{"formula": "bixbyite Y2O3", "case": "H(i), charge -1, atom: O with 4 Y at 2.21 to 2.29 Å, 2.5 Å from the defect", "xc": "r2SCAN ΔSCF", "remark": "such values missed their lab check", "O 1s core-level shift relative to the perfect crystal [eV]": -0.38, "initial-state O 1s binding-energy shift with respect to the pristine crystal [eV]": -0.40, "final-state relaxation contribution to the O 1s BE shift from the perfect-lattice value [eV]": 0.02}
{"formula": "MFM capacitor at 0 V (ferroelectric: tetragonal P4mm PbZr0.5Ti0.5O3 (001), both electrodes: Al (001))", "case": "17 cation planes thick, ending in (Zr,Ti)O2, ordered alloy, fcc Al strained to fit the film, abrupt single-domain model", "xc": "PBEsol with a finer k-mesh on r2SCAN+rVV10 geometries", "remark": "the same calculation in HSE06 missed its lab check; carriers spilled into the film in r2SCAN+rVV10, so barriers and fields reflect a pinned band edge, not the interface", "n-type Schottky barrier with polarisation pointing away from the interface [eV]": -0.13, "conduction-band offset from the electrode Fermi level (P toward the interface) [eV]": 0.49, "p-type Schottky barrier with polarisation pointing away from the interface [eV]": 2.52, "hole Schottky barrier height with polarization pointing toward the interface [eV]": 1.90}
{"formula": "Ce-doped m-Hf0.5Zr0.5O2 (P21/c), 3.12 cat% Ce", "case": "stress-free, one quasi-random Zr16Hf15CeO64 cell", "xc": "r2SCAN+rVV10", "average clamped static dielectric constant": 19.0, "smallest principal component of the clamped static dielectric tensor": 15.7, "intermediate principal static κ at fixed strain": 19.8, "largest principal low-frequency dielectric constant, clamped (fixed strain)": 21.6}
{"formula": "Cu(111) (clean surface)", "case": "N atom (in N2; bonded to N, and to Cu of the surface) of reacted N2O (split into N2 (on Cu) and O (on Cu)), coverage 1.14 per nm²", "xc": "RPBE ΔSCF on r2SCAN+rVV10 geometries", "remark": "not checked against measurements; other products may be lower", "core-level N 1s binding-energy shift (relative to N bonded to N and O in gaseous N2O, after adding the adsorbate-free surface's work function) [eV]": -7.16}
{"formula": "otherwise H-covered 4H-SiC(0001) with bilayer steps", "case": "reaction SiH2(g) + CH3* → CH2(SiH3)* (insertion in a surface bond) at a surface C atom at a step's edge, a neighbouring C bears H, 2.62 nm² cell", "xc": "HSE06-D3(BJ)//r2SCAN+rVV10", "remark": "not checked against measurements; a structure isn't fully relaxed", "binding energy before reaction (negative if bound) [eV]": -0.91, "reaction energy relative to the separated reactants [eV]": -2.46}
{"formula": "the reaction COH* → OH* + C* on Mo(110)", "xc": "harmonic transition-state theory on RPBE//rev-vdW-DF2", "decadic logarithm of the forward rate coefficient in s⁻¹ at 200 °C": 3.5, "decadic logarithm of the forward rate coefficient in s⁻¹ at 300 °C": 5.1, "decadic logarithm of the forward rate coefficient in s⁻¹ at 400 °C": 6.2, "log10 of the reverse rate coefficient in s⁻¹ per surface site at 300 °C, for unit coverages of the reacting species": -3.8}
{"formula": "CH3-functionalized a-SiO2 with 4.1 Si-CH3 sites per nm²", "case": "P atom (in a molecule with no bond to the surface; bonded to 3 O and C) of intact adsorbed BuPO3H2, coverage 0.69 per nm²", "xc": "PBEsol ΔSCF on r2SCAN+rVV10 geometries", "remark": "its lab check passed, but had no case like this; one small patch, and a learned potential made the glass", "P 2p3/2 BE (vs. E_vac of the adsorbate-free surface, one-point calibration to experiment) [eV]": 137.68}
{"formula": "sapphire (Al2O3)", "case": "V(Al), charge +3, spin 2, about C1 symmetry, nucleus: O with 3 Al at 1.88 to 1.96 Å, with the most spin, mean of 3 alike", "xc": "HSE06", "remark": "a lower, rearranged state exists; the state is in doubt; the ground state is unsure", "¹⁷O A_iso [MHz]": -13.4, "axial component of the ¹⁷O hyperfine tensor, (A∥ − A_iso)/2 [MHz]": -30.4, "C_Q(¹⁷O) [MHz]": -13.0, "asymmetry of the EFG tensor": 0.19, "atomic spin population (Voronoi partitioning) [electrons]": 0.799, "s-projected spin magnetization within the atom's PAW sphere [electrons]": 0.013}
{"formula": "surface dissociation step CH3C(CH3)O* + * → CH3C(CH2)O* + H* on N/Ti-terminated TiN(100)", "xc": "r2SCAN+rVV10//rev-vdW-DF2", "remark": "not checked against measurements", "reaction energy E_rxn, non-interacting separate adsorbates [eV]": 0.00}
{"formula": "Ru(0001) (clean surface)", "case": "surface Ru atom (bonded to 9 Ru, and to 2 C and Ru of the adsorbate; 0.1 Å above the adsorbate-free surface's top heavy atom) beside intact adsorbed (benzene)(1,3-cyclohexadiene)ruthenium, coverage 0.99 per nm²", "xc": "RPBE ΔSCF on r2SCAN+rVV10 geometries", "remark": "its lab check passed, but had no case like this; partly dissociated, with a bond stretched by over 18%; at best metastable, as a reacted form is lower", "Ru 3d5/2 BE (vs. E_F, one-point calibration to experiment) [eV]": 279.76, "Ru 3d5/2 binding energy shift relative to the substrate peak [eV]": -0.23}
{"formula": "vitreous ZrO2", "case": "reaction Zr-O + H2 → Zr-H + H-O of one molecule with one Zr-O bond, at one 2.01 Å bond picked for a low transition state, with the attacked Zr bonded to 7 O, and the leaving O to 2 Zr at an angle of 150° to the bond", "xc": "r2SCAN on r2SCAN+rVV10 geometries", "remark": "not checked against measurements; a learned potential made the glass; the search is unsure in glasses with a metal", "energy of the pre-reaction complex relative to the gas-phase molecule and the bare glass [eV]": 0.41}
{"formula": "nickel (111) surface, bare before adsorption, with 19.2 × 10¹⁴ S atoms/cm² adsorbed", "case": "0.62 nm² cell", "xc": "r2SCAN+rVV10", "remark": "a rebuilt layer, which a real surface needn't reach; its electronic state is in doubt", "average Bader atomic charge before the modification, for lifted surface Ni bonded to 3 of the added S [e]": -0.04, "mean Bader charge after the modification, lifted surface Ni bonded to 3 S of the added atoms [e]": 0.48, "bond length d_avg before modification (unbroken backbonds to Ni neighbors, lifted surface Ni coordinated to 3 added S) [Å]": 2.450, "mean Ni–Ni back-bond length after modification (intact bonds, lifted surface Ni bound to 3 added S) [Å]": 2.642}
{"formula": "rupture of the silicon–carbon bond of the low-k organosilicate model compound SiF3-CH3 by the OH⁻ anion in an aqueous medium", "case": "6 further explicit waters, etchant at 1 mol/L, associative path", "xc": "LC-ωPBE-D3(BJ)/SMD//B3LYP-D4", "remark": "this method missed its lab check", "Gibbs free energy of the reactant complex relative to the separated reactants at 25 °C [kJ/mol]": 28.0, "activation free energy ΔG‡ from the isolated reactants to TS1 at 25 °C (H transfer with formation of the Si-O bond) [kJ/mol]": 38.6, "ΔG(separated reactants → intermediate adduct) at 25 °C [kJ/mol]": -42.7, "Gibbs energy of the second transition state relative to the separated reactants (Si-O forms, Si-C breaks and H transfer, 25 °C) [kJ/mol]": 93.1, "free energy of the product complex with respect to the isolated reactants at 25 °C [kJ/mol]": -143.4}
{"formula": "a 5-atom Bi cluster on W(110)", "case": "lowest form found, unreacted with the surface", "xc": "RPBE", "remark": "the same calculation in r2SCAN+rVV10 missed its lab check; a larger cell may hold a lower, longer shape", "energy to remove one atom from the cluster as an isolated adatom [eV]": 0.00}
{"formula": "tetragonal PbTiO3", "sg": "#99", "case": "Ta(i)", "xc": "r2SCAN", "remark": "the spin is unsure; a lower state may be missing; the guest may have taken a host atom's site", "number of unpaired electrons in the +5 charge state": 0.0, "number of unpaired electrons in the +4 charge state": 1, "number of unpaired electrons in the +2 charge state": 1}
{"formula": "gaseous Ti(OtBu)3", "case": "name: tris(tert-butoxo)titanium", "xc": "ωB97M-V//ωB97X-D3(BJ)", "Ti 3d character of the added electron's orbital in the geometry-optimised anion [%]": 68, "Ti 4s character of the added electron's orbital in the geometry-optimised anion [%]": 27, "root-mean-square radius of the excess electron's orbital at the optimized anion geometry [Å]": 1.8}
{"formula": "Pt2Al3", "sg": "#164", "case": "Pt-Al divacancy", "xc": "r2SCAN", "remark": "not checked against measurements; a lower path may exist; an unusually large prefactor, for which the harmonic approximation is untested", "Vineyard attempt frequency along c [THz]": 1800}
{"formula": "the aqueous cleavage of the Si-O bond of SiF3-OSi(OH)3 (a cluster model of SiO2) by H2SO4", "case": "3 further explicit waters, etchant at 1 mol/L, its parts already together, an alternative to the lowest path found, associative path", "xc": "r2SCAN-D4/SMD//B3LYP-D4", "remark": "this method missed its lab check; rough, as a constrained structure stands in for a saddle", "maximum Gibbs energy rise from the reactants or any minimum to a later transition state at 25 °C [kJ/mol]": 53.4}
{"formula": "amorphous indium gallium oxide with an atomic In:Ga ratio of 2:1", "case": "O atom (bonded to 3 In and 1 Ga at 1.84 to 2.37 Å), defect-free, quenched sample 1", "xc": "r2SCAN with semicore states", "remark": "such values missed their lab check; a learned potential made the glass", "C_Q(¹⁷O) [MHz]": -3.46}
{"formula": "amorphous In-Ga-Zn-O (In:Ga:Zn = 1:1:2)", "case": "O atom (bonded to 4 Zn at 1.92 to 2.09 Å), defect-free, quenched sample 2", "xc": "r2SCAN", "remark": "such values missed their lab check; a learned potential made the glass", "C_Q(¹⁷O) [MHz]": 2.39, "asymmetry η_Q of the quadrupole coupling tensor": 0.47}
{"formula": "monoclinic HfO2", "sg": "#14", "case": "substitutional vanadium on the hafnium site, net spin 0 μB at charge +1 and 1 μB at charge 0", "xc": "HISS + one-dimensional multiphonon theory with HSE06 coupling", "remark": "the host also self-traps holes; depends on where the coupling is taken; such values missed their lab check badly, and real capture can be far faster", "direct multiphonon hole capture cross-section at room temperature, charge state 0 [cm²]": 1e-15}
{"formula": "O-site N in amorphous In-Zn mixed oxide ([In]:[Zn] = 2:1)", "case": "at an O site originally bonded to In at 2.05 Å, In at 2.10 Å, In at 2.20 Å, In at 2.34 Å", "xc": "HSE06 (relaxed in HSE06)", "remark": "a learned potential made the glass; not checked against measurements, and a related check on crystals missed; one site in one model", "transition level ε(0/+1) measured down from the CBM [eV]": -0.45, "transition level ε(-1/0) measured down from the CBM [eV]": -0.06, "transition level ε(-1/+1) measured from the VBM [eV]": 2.25, "transition level ε(0/+1) measured from the VBM [eV]": 2.45, "transition level ε(-1/0) measured from the VBM [eV]": 2.05}
{"formula": "periclase (MgO)", "case": "Be(Mg), neutral, Be relaxed off the site, 1e20 defects/cm³", "xc": "PBEsol (partly with r2SCAN force constants) + T-matrix and Boltzmann transport", "remark": "the same calculation in r2SCAN missed its lab check", "k_L (T = 300 K, boundary scattering length 20 nm) [W/m·K]": 17.0, "k_L (T = 300 K, boundary scattering length 100 nm) [W/m·K]": 26.4, "k_L (T = 300 K, boundary scattering length 1000 nm) [W/m·K]": 35.2}
{"formula": "gas-phase dissociative ionization e⁻ + NtBu → tBu + N⁺ + 2 e⁻", "case": "parent molecule: tert-butylnitrene", "xc": "ωB97M-V//ωB97X-D3(BJ)", "remark": "not checked against measurements", "0 K thermochemical limit for the reaction [eV]": 17.64}